Simulation summary

The Ru_{Si} defect in 4H-silicon carbide (4H phase, neutral defects on hexagonal Si sites, average over crystal directions) was studied in r2SCAN + T-matrix and Boltzmann transport (remark: this method missed its lab check), where its lattice thermal conductivity at 300 K (1e17 defects/cm³) equals 424 W/(m K), its lattice thermal conductivity at 300 K (1e18 defects/cm³) equals 396 W/(m K), its lattice thermal conductivity at 300 K (1e19 defects/cm³) equals 315 W/(m K) and its lattice thermal conductivity at 300 K (1e20 defects/cm³) equals 175 W/(m K).